Crystal	System	Method	Remark	Outward translational energy of desorbed HfF3 (estimated, 9.752 eV recoil) [eV]
rearranged form of fluorinated monoclinic HfO2(-111), with F, then modified (O replaced by 2 F: 0.8 per nm²)	recoil ejection of HfF3 from the surface, HfF3 with 3 Hf-F bonds to the surface given a translational kick straight out along the normal, its Hf starting 1.07 Å under the highest atom, in a 1.31 nm² cell at 0 K	r2SCAN molecular dynamics	not checked against measurements; it probably comes clear as an ion, and the cost of making it neutral is counted; may be off, as the trajectory didn't conserve energy well	0.43